Computed values

compound & symmetry & theory & result \\
\hline
CuAu5In2 & Pbam & DFT (r2SCAN) & real permittivity ε′ at 633 nm -16; dielectric loss factor ε″ at 633 nm wavelength 14 \\
CaNbRh2 & P4/mmm & DFT (r2SCAN) & number of 4d electrons per niobium atom in filled states 4.0; normalized first moment of the occupied Nb 4d projected density of states about EF -3.43 eV; number of 4d electrons per rhodium atom in filled states 8.4; normalized first moment of the occupied Rh 4d projected density of states about EF -2.86 eV \\
RhAu6Zn12 & R-3m & DFT (r2SCAN) & shortest Rh–Zn distance 2.52 angstrom; shortest Au–Zn distance 2.59 angstrom \\
LaPdZn4 & Pmma & DFT (r2SCAN) & atomic volume 18.8 Å3/atom \\